Simulation summary

Crystal; Symmetry; System; Functional; Surface energy per unit area [J/m²]
Ir₂RhAl₈ intermetallic; Immm; (001)-oriented surface, 11.4 Å film; DFT (PBEsol); 1.84